DFT results

Within PET-OMAD-S (machine-learned potential), K2PdC2 [P-3m1] is found to have an atomic volume of 23.4 A^3/atom.